* CaRh2GaGe (I4mm), Si substituting for Ga, 1 in 5: DFT (r2SCAN) substitutional energy -0.71 eV
* hexagonal MoTiN₂ (#194), molybdenum-site tungsten (WMo), 1 in every 8 substituted: DFT (r2SCAN) substitutional energy 0.15 eV
* trigonal Al₂Cu₄Ti₃ (#164), aluminum-site cadmium (CdAl), 1 in every 8 substituted: BEEF-vdW (remark: doubtful: it includes the strain energy of another functional's geometry) substitutional energy 1.16 eV
* RuAsP (P2/m), Sb substituting for As, 1 in 8: DFT (r2SCAN) substitutional energy 0.98 eV
* monoclinic HgCd₅Se₄Te₂ (#8), tellurium-site arsenic (AsTe) (next to 3 Cd and 1 Hg), 1 in every 6 substituted: DFT (r2SCAN) substitutional energy 1.38 eV
* V2Mo2Al3 (R-3m), W substituting for Mo, 1 in 8: PET-OMat-S (machine-learned potential) substitutional energy 0.29 eV
* monoclinic PdPt₄Rh₃ (#12), rhodium-site silver (AgRh) (next to 8 Pt and 4 Rh), 1 in every 12 substituted: AM05 (remark: doubtful: it includes the strain energy of another functional's geometry) substitutional energy 0.41 eV
* Ti4SiN2 (Cmcm), O substituting for N, 1 in 12: r2SCAN+D3(BJ) substitutional energy -1.38 eV
* orthorhombic Ni₃CoGe₂Si₂ (#38), cobalt-site platinum (PtCo), 1 in every 4 substituted: MACE-MPA-0 (machine-learned potential) substitutional energy -0.12 eV
* trigonal Zn₂Au₂Ca₃Sb₄ (#164), calcium-site magnesium (MgCa) (12-fold site), 1 in every 9 substituted: DFT (r2SCAN) substitutional energy 2.40 eV
* tetragonal Rh₃RuHf₄ (#139), hafnium-site tantalum (TaHf), 1 in every 16 substituted: DFT (PBEsol) substitutional energy 1.18 eV
* ScNiGa4 (P21/m), Cd substituting for Ga (2-fold site), 1 in 16: GAM (remark: doubtful: it includes the strain energy of another functional's geometry) substitutional energy 0.91 eV
* rhombohedral Pd₃Ge₄ (#166), palladium-site zinc (ZnPd) (next to 7 Ge and 1 Pd), 1 in every 12 substituted: r2SCAN+rVV10 substitutional energy 1.16 eV
* Cr23C6 (Fm-3m), Ge substituting for Cr (12-fold site), 1 in 23: hybrid DFT (HSE06) substitutional energy -2.37 eV
* trigonal Al₆P₂AsSb₃ (#156), antimony-site tin (SnSb) (site 1 of 3), 1 in every 12 substituted: DFT (r2SCAN) substitutional energy 1.16 eV
* 1T-niobium disulfide, niobium-site zinc (ZnNb), 1 in every 9 substituted: vdW-DF-C09 (remark: doubtful: it includes the strain energy of another functional's geometry) substitutional energy 2.83 eV